Simulation summary

formula	symmetry	case	method	remark	result
Pb on Mo's site in free-standing monolayer 2H-MoS2	-	-	rev-vdW-DF2	the same atoms are lower as another defect; such values missed their lab check	transition level above valence band (+1/0) 0.08 eV; transition level below conduction band (+1/0) 1.65 eV; transition level relative to the vacuum level (+1/0) -6.08 eV; transition level above valence band (0/-1) 0.94 eV; transition level below conduction band (0/-1) 0.79 eV; transition level relative to the vacuum level (0/-1) -5.22 eV
gas-phase dissociation SiMe3(NMe2)⁺ → SiMe3 + NMe2⁺ (rearranged)	-	-	ωB97M-V//ωB97X-D3(BJ)	not checked against measurements	dissociation energy at 0 K 2.37 eV
elemental ruthenium	P6₃/mmc	Mn_Ru-O_i pair, separated by 3.22 Å, 2 host atoms adjacent to both, 4 Ru around O, 96-site supercell	DFT (r2SCAN)	-	change in the relaxation volume on pairing 0.0 Å³; largest displacement of a host atom 0.38 Å; Bader charge of Mn 0.67 e; shortest Mn-Ru distance 2.63 Å; displacement of Mn off the lattice site 0.02 Å; Bader charge of O -0.96 e
Cu	Fm-3m	cleavage through a sheet of As on Cu sites in the (100) plane, 3.92 As per nm² or 1 per 4 primitive cells of the plane, neutral cell, cut between atomic planes 1.79 Å apart	DFT (r2SCAN)	-	rigid separation energy (at a rigid opening of 2.2 Å) 2.521 J/m²; rigid separation energy (rigidly separated, far apart) 2.800 J/m²
cyclo[CH(O)CHCHCHCHCH]* + O* → cyclo[CCHCHCH(O)CHCH]* + OH* on Ir(100)	-	-	optB88-vdW//rev-vdW-DF2	not checked against measurements	reaction energy (each species adsorbed separately) -0.01 eV
gaseous Mn(OH)(acac)	-	name: (acetylacetonato)(hydroxo)manganese	G0W0@ωB97X-D3(BJ)//ωB97X-D3(BJ)	not checked against measurements	binding energy of occupied level 25 (counted from the highest, with levels of like energy grouped) 15.0 eV; binding energy of occupied level 26 (counted from the highest, with levels of like energy grouped) 15.3 eV; binding energy of occupied level 27 (counted from the highest, with levels of like energy grouped) 15.5 eV; binding energy of occupied level 28 (counted from the highest, with levels of like energy grouped) 15.5 eV; binding energy of occupied level 29 (counted from the highest, with levels of like energy grouped) 16.4 eV; binding energy of occupied level 30 (counted from the highest, with levels of like energy grouped) 16.7 eV
near-interface As vacancy at Al₂O₃ on cation-terminated In₀.₅Ga₀.₅As(001)	-	d = 2.0 Å from interface 1 on the In₀.₅Ga₀.₅As side, upper In₀.₅Ga₀.₅As (001) face with cation termination contacting Al₂O₃, 2×Ga + 2×In coordination	TASK	one site in one model; one charge is only metastable; includes a wider rearrangement of the stack; not converged with the cell's size; the same calculation in HSE06 missed its lab check	transition level above valence band of In0.5Ga0.5As (-1/-3) 1.62 eV; transition level above valence band of In0.5Ga0.5As (-2/-3) 1.24 eV
calcium and hafnium co-doped AlN, hexagonal BN-like polymorph with planarity enforced, 16.7% and 16.7% of cation sites respectively	-	lattice-matched in plane to wurtzite (0001), biaxially strained by -2%, one SQS supercell (Al₃₂Ca₈Hf₈N₄₈)	r2SCAN+rVV10	not checked against measurements	energy relative to the wurtzite film 437.2 meV per formula unit
the gas-phase dissociative ionization e⁻ + La(OAc)3 → La(OAc)2⁺ + OAc + 2 e⁻	-	-	PBE0-D3(BJ)//ωB97X-D3(BJ)	not checked against measurements	thermochemical threshold energy at 0 K 10.62 eV
amorphous indium zinc oxide with an atomic In:Zn ratio of 5:1	-	Zn atom (bonded to 4 O; 3.86 Å from the defect) at interstitial H (charge +1; as a hydroxyl; nearest metals Zn at 2.4 Å, In at 2.6 Å, In at 2.7 Å, In at 2.8 Å and Zn at 2.8 Å)	LAK on r2SCAN geometries	such values missed their lab check; a learned potential made the glass	quadrupole coupling C_Q of ⁶⁷Zn 24.9 MHz
zinc-blende SiGe	F-43m	Ir on Si's site, an ordered alloy, charge 0, spin 1/2, about C3v symmetry, nucleus: Ge with 4 Si at 2.40 Å, 5.99 Å from the atom with the most spin, mean of 3 alike	PBEsol on HSE06 geometries	the isotropic part lacks core polarization	isotropic ⁷³Ge hyperfine coupling a -9.65 MHz; axial ⁷³Ge hyperfine coupling b (A∥ = a + 2b) -1.05 MHz
a-InGaZnO (In:Ga:Zn = 2:1:1)	-	O atom (bonded to 4 In; 3.95 Å from the defect) at interstitial H (charge +1; as a hydroxyl; nearest metals Ga at 2.3 Å, In at 2.6 Å, In at 2.8 Å, Ga at 3.1 Å and In at 3.2 Å)	LAK on r2SCAN geometries	such values missed their lab check; a learned potential made the glass; includes a lasting rearrangement of the glass	quadrupole coupling C_Q of ¹⁷O -1.30 MHz
clean CaO(100) surface	-	reaction Ca(tfac)2* + 2 H* (on O) → Ca vacancy holding 2 H + Ca(tfac)2(g) (tfac = trifluoroacetylacetonate) at a top Ca atom (originally bonded to 5 O), 1.37 nm^2 surface supercell	ωB97M-V//r2SCAN+rVV10	not checked against measurements	desorption energy of the etch product 4.53 eV
(2×1)-reconstructed silicon (100) surface with one chlorine atom bonded to each dimer atom	-	one impact of a neutral 50 eV Xe atom, polar angle 0°, aim 0.1 Å from highest Si, trajectory clearing Cl at 1.9 Å above the top by 0.75 Å and Si at the top by 0.10 Å, T_slab = 0 K, depth origin at the host's highest atom, positive downward	r2SCAN molecular dynamics	one trajectory, not a mean	gain in potential energy (at 1.3 fs) -0.02 eV; gain in potential energy (at 8.9 fs) 0.05 eV; gain in potential energy (at 16.5 fs) 0.80 eV; gain in potential energy (at 24.2 fs) 4.64 eV; gain in potential energy (at 32.7 fs) 11.40 eV; gain in potential energy (at 43.6 fs) 5.54 eV
wurtzite gallium mononitride	P6₃mc	vacant N site paired with Sc incorporated on the Ga sublattice (Va_N–Sc_Ga), lowest-energy structure taken separately for each charge	hybrid DFT (HSE06)	the spin is unsure; a charge isn't stable at this strain; not checked against measurements	change in formation energy at +2% biaxial strain in the (001) plane (charge -1, Fermi level at the valence band top) -226 meV
a 3-atom Pt cluster on Rh(111)	-	lowest form found, unreacted with the surface	DFT (PBEsol)	the same calculation in r2SCAN+rVV10 missed its lab check	binding energy per atom against isolated adatoms (positive if bound) 0.46 eV; energy to detach one atom as an isolated adatom 0.93 eV; energy per atom relative to the bulk metal 0.72 eV
amorphous indium gallium oxide with an atomic In:Ga ratio of 1:5	-	O atom (bonded to 1 In and 2 Ga; 3.40 Å from the defect) at an O vacancy holding two H (charge +2; as one H on metal and a hydroxyl; the missing O was bonded to 1 In and 2 Ga; nearest metals Ga at 1.8 Å, Ga at 1.9 Å, In at 2.3 Å, Ga at 3.1 Å and Ga at 3.3 Å)	LAK on r2SCAN geometries	such values missed their lab check; a learned potential made the glass	quadrupole coupling C_Q of ¹⁷O 3.26 MHz
nitrided SiO2 on Si(001)	-	O atom (bonded to 2 Si at 1.63 to 1.65 Å with an angle of 168°; 2.9 Å from the defect's centre; 1.3 Å into the amorphous SiO2 from the interface) at a regular Si-Si bond with added N (charge 0; spin moment 1 μB; 1.2 Å into the Si from the interface) in a stack	PBEsol ΔSCF on HSE06 geometries	atoms' shifts narrowly missed their lab check; one small model of the interface	initial-state part of the O 1s shift (relative to the same atom without the defect) -0.16 eV; final-state (screening) part of the O 1s shift (relative to the same atom without the defect) -0.09 eV
Er-doped monoclinic HfO₂ (P21/c) with Er on 6.25% of cation sites and charge-compensating vacancies on 1.56% of O sites	-	lattice-matched to the polar phase's (001) plane under -2% biaxial strain, own minimum-energy orientation, cation disorder from a single Hf₃₀Er₂O₆₃ SQS	DFT (r2SCAN)	not checked against measurements	energy relative to the polar Pca21 film -36.1 meV per formula unit
beta-gallium sesquioxide	-	Ca incorporated on the Ga sublattice paired with Al incorporated on the Ga sublattice (Ca_Ga–Al_Ga), charge 0, spin 1/2, on the Ga site with 6 O at a mean 2.00 Å and the Ga site with 6 O at a mean 2.00 Å, about C1 symmetry, nucleus: Ga with 4 O at 1.81 to 1.92 Å, 1.92 Å from the atom with the most spin	r2SCAN on HSE06 geometries	-	quadrupole coupling eQVzz/h of ⁶⁹Ga 35.1 MHz; net spin on the atom (in its Voronoi cell) -0.006 electrons
the first transition state in the aqueous cleavage of the Si-N bond of Si(NHSiH3)2F-NHSiH3 (a cluster model of silicon nitride) by acetic acid	-	3 further explicit waters, etchant at 1 mol/L, associative path; at this point: Si-O forms	B3LYP-D4/C-PCM	-	Si-N distance (bond to the leaving group) 1.811 Å; magnitude of the imaginary frequency 58 cm-1; Si-O distance (forming bond) 2.642 Å; angle between the forming bond and the bond to the leaving group 78 degrees
a shorted capacitor of polar (Pca21) Hf0.5Zr0.5O2 (001) between Mo(110) electrodes	-	8 cation planes thick, ordered alloy, bcc Mo strained to fit the film, abrupt single-domain model, polarization counted from cubic fluorite, with Zr in place of all the outermost cations at its top interface, polarized away from the top interface, planes counted from the interface that the polarization points away from	r2SCAN+rVV10	not checked against measurements	mean cation Bader charge in cation plane 1 2.46 e; mean cation Bader charge in cation plane 2 2.67 e; mean cation Bader charge in cation plane 3 2.67 e; mean cation Bader charge in cation plane 4 2.67 e; mean cation Bader charge in cation plane 5 2.67 e; mean cation Bader charge in cation plane 6 2.67 e
ordered AlSb₀.₁₂₅As₀.₈₇₅	F4̄3m	Cl interstitial (Clᵢ), ordered alloy, under the most favorable growth conditions for the defect, Δμ_Cl = -2.19 eV relative to the elemental phase	r2SCAN with HSE06 band edges	a lower state may be missing; not checked against measurements	formation energy with Fermi level at valence band top (charge +1) 2.63 eV; formation energy with Fermi level at valence band top (charge 0) 3.80 eV; formation energy with Fermi level at valence band top (charge -1) 4.03 eV; formation energy with Fermi level in mid gap 3.21 eV
(101) face of alpha-cristobalite SiO₂ carrying 4.9 hydroxyls per square nanometre as single silanols	-	Si atom (in C4H12NO3Si; bonded to H, O and N, and to O of the surface) of the adsorbed product of the step O-SiH2(NEt2)* + O3 → O-SiH(NEt2)(OOOH)* (earlier: SiH2(NEt2)2 binds at O-H and loses NEt2 as HNEt2), surface concentration Γ = 0.61 nm⁻²	r2SCAN ΔSCF on r2SCAN+rVV10 geometries	its lab check passed, but had no case like this; the product may have lower forms	core-level Si 2p3/2 binding energy (from the vacuum level of the adsorbate-free surface, calibrated to one measured line) 107.88 eV; core-level Si 2p3/2 binding-energy shift (relative to the substrate's own line) -0.77 eV; initial-state part of the Si 2p3/2 shift (relative to the substrate's own line) -0.53 eV; final-state (screening) part of the Si 2p3/2 shift (relative to the substrate's own line) -0.24 eV